Compound & Functional & Remark & Result \\
\hline
a-In–Sb–Te (18 at.% In, 10 at.% Sb and 72 at.% Te) & r2SCAN+rVV10 & a learned potential made the glass & mass density 5.851 g/cc; elastic modulus (E) 23.3 GPa; average atomic coordination 2.89; average distance between bonded atoms 2.881 Å; ΔE_form -0.115 eV per atom \\
amorphous In39Si26Sn26Ga9 oxide & r2SCAN+rVV10 & a learned potential made the glass & mass density 5.578 g/cc; elastic modulus (E) 105 GPa; mean cation coordination number 5.22; average distance between bonded atoms 2.011 Å; ΔE_form -2.11 eV per atom \\
a-SiPTiBOx (Si:P:Ti:B = 54:28:11:7) & r2SCAN+rVV10 & a learned potential made the glass & mass density 2.325 g/cc; elastic modulus (E) 52.8 GPa; mean cation coordination number 4.07; average distance between bonded atoms 1.621 Å; ΔE_form -2.74 eV per atom \\
amorphous Ge30Si28Se42 & r2SCAN with HSE06's shift & a learned potential made the glass & n(1550 nm) 3.224 \\
a-SiTe (atomic ratio Si:Te = 10:90) & r2SCAN+rVV10 & a learned potential made the glass & mass density 5.342 g/cc; elastic modulus (E) 17.9 GPa; average distance between bonded atoms 2.731 Å; ΔE_form 0.0931 eV per atom \\
a-HfAlTaOx (Hf:Al:Ta = 43:31:26) & r2SCAN with HSE06's shift & a learned potential made the glass & calculated E_Tauc 4.92 eV; n(633 nm) 1.994 \\
a-SiNaLaCaOx (Si:Na:La:Ca = 53:25:12:10) & r²SCAN & a learned potential made the glass & ε_s 7.96 \\
amorphous hafnium titanium zirconium silicon oxide (Ti/(Hf+Ti+Zr+Si) = 0.2, Zr/(Hf+Ti+Zr+Si) = 0.08, Si/(Hf+Ti+Zr+Si) = 0.06) & r2SCAN with HSE06's shift & a learned potential made the glass & calculated E_Tauc 4.36 eV; n(633 nm) 2.128 \\
a-HfLaZrSiOx (Hf:La:Zr:Si = 54:24:12:10) & r2SCAN+rVV10 & a learned potential made the glass & mass density 7.500 g/cc; elastic modulus (E) 116 GPa; mean cation coordination number 6.34; average distance between bonded atoms 2.195 Å; ΔE_form -3.67 eV per atom \\
a-HfAlLaOx (Hf:Al:La = 54:28:18) & r²SCAN & a learned potential made the glass & ε_s 17.2 \\
Ti–Cu amorphous alloy (52 at.% Ti and 48 at.% Cu) & r²SCAN & a learned potential made the glass & mass density 6.352 g/cc; average atomic coordination 12.2; average distance between bonded atoms 2.734 Å; ΔE_form 0.0229 eV per atom \\
a-Si-Al-O-N (cation ratio Si:Al = 73:27, N/(N+O) = 0.73) & r2SCAN with HSE06's shift & a learned potential made the glass & calculated E_Tauc 4.79 eV; n(633 nm) 1.937 \\
a-SiBZrOx (Si:B:Zr = 62:22:16) & r2SCAN+rVV10 & a learned potential made the glass & mass density 2.616 g/cc; elastic modulus (E) 60.5 GPa; mean cation coordination number 4.01; average distance between bonded atoms 1.666 Å; ΔE_form -2.97 eV per atom \\
a-SiN (atomic ratio Si:N = 52:48, density 2.558 g/cm³) & r2SCAN with HSE06's shift & a learned potential made the glass; this method failed a lab check: refractive index & n(633 nm) 2.496 \\
a-HfTaSiOx (Hf:Ta:Si = 55:27:18) & r2SCAN+rVV10 & a learned potential made the glass & mass density 7.529 g/cc; elastic modulus (E) 108 GPa; mean cation coordination number 5.60; average distance between bonded atoms 1.998 Å; ΔE_form -3.36 eV per atom \\
a-TaAlGeOx (Ta:Al:Ge = 49:36:15) & r2SCAN with HSE06's shift & a learned potential made the glass & calculated E_Tauc 4.92 eV; n(633 nm) 1.887 \\
a-Ge–Te–Se (13 at.% Ge, 18 at.% Te and 69 at.% Se) & r2SCAN with HSE06's shift & a learned potential made the glass & n(1550 nm) 2.957 \\
a-As–Sb–Se (24 at.% As, 10 at.% Sb and 66 at.% Se) & a learned potential & - & mass density 4.510 g/cc; atomic density (N) 33.01 atoms/nm³ \\
a-Hf-Si-O-N (cation ratio Hf:Si = 75:25, N/(N+O) = 0.5) & r²SCAN & a learned potential made the glass & ε_s 20.6 \\
a-Si-Ba-Al-O-N (cation ratio Si:Ba:Al = 87:7:6, N/(N+O) = 0.65) & r2SCAN with HSE06's shift & a learned potential made the glass & calculated E_Tauc 4.73 eV; n(633 nm) 1.889 \\
a-GaSnSiOx (Ga:Sn:Si = 37:33:30) & r2SCAN+rVV10 & a learned potential made the glass & mass density 4.778 g/cc; elastic modulus (E) 99.2 GPa; mean cation coordination number 4.88; average distance between bonded atoms 1.900 Å; ΔE_form -2.17 eV per atom \\
a-GaZnOx (Ga:Zn = 52:48) & r2SCAN+rVV10 & a learned potential made the glass & mass density 5.268 g/cc; elastic modulus (E) 98.2 GPa; mean cation coordination number 4.39; average distance between bonded atoms 1.934 Å; ΔE_form -1.80 eV per atom \\
amorphous silicon nitride (Si₃N₄) & r2SCAN with HSE06's shift & a learned potential made the glass & calculated E_Tauc 4.43 eV; n(633 nm) 2.062 \\
amorphous Ge27Sb10Te41Se22 & r2SCAN+rVV10 & a learned potential made the glass & mass density 5.215 g/cc; elastic modulus (E) 20.0 GPa; average atomic coordination 2.69; average distance between bonded atoms 2.634 Å; ΔE_form -0.0335 eV per atom \\
amorphous Ge25Sb20Te55 & r2SCAN with HSE06's shift & a learned potential made the glass & n(1550 nm) 4.907 \\
a-HfAlOx (Hf:Al = 54:46) & r²SCAN & a learned potential made the glass & ε_s 13.9 \\
a-Ge–S (35 at.% Ge and 65 at.% S) & r²SCAN & a learned potential made the glass & ε_s 6.98 \\
a-SnZnGeOx (Sn:Zn:Ge = 64:22:14) & r2SCAN with HSE06's shift & a learned potential made the glass & n(633 nm) 2.059 \\
a-In–Te–Se (14 at.% In, 67 at.% Te and 19 at.% Se) & r2SCAN+rVV10 & a learned potential made the glass & mass density 5.640 g/cc; elastic modulus (E) 20.1 GPa; average atomic coordination 2.70; average distance between bonded atoms 2.779 Å; ΔE_form -0.0941 eV per atom \\
amorphous silicon boron yttrium oxide (B/(Si+B+Y) = 0.13, Y/(Si+B+Y) = 0.11) & r2SCAN+rVV10 & a learned potential made the glass & mass density 2.567 g/cc; elastic modulus (E) 59.6 GPa; mean cation coordination number 4.04; average distance between bonded atoms 1.694 Å; ΔE_form -3.00 eV per atom \\
amorphous Co64B27Mo9 & r²SCAN & a learned potential made the glass & mass density 8.377 g/cc; average atomic coordination 11.9; average distance between bonded atoms 2.402 Å; ΔE_form 0.0189 eV per atom \\
a-ZnHfGaOx (Zn:Hf:Ga = 73:20:7) & r2SCAN with HSE06's shift & a learned potential made the glass & n(633 nm) 1.993 \\